Calculated properties

With r2SCAN on r2SCAN+rVV10 geometries, we obtain for an O atom (in C7H12HfNO2; bonded to O and Hf) of the adsorbed product of the step O-Hf(C5H5)(NMe2)2* + H2O2 → O-Hf(C5H5)(NMe2)(OOH)* + HNMe2 (earlier: HfCp(NMe2)3 binds at O-H and loses NMe2 as HNMe2) on hydroxylated α-cristobalite SiO2(101) (single silanols, 4.9 OH/nm²) (areal coverage of 0.61 per square nanometer) (remark: the product may have lower forms) an O Bader charge (ground state) of -0.57 e.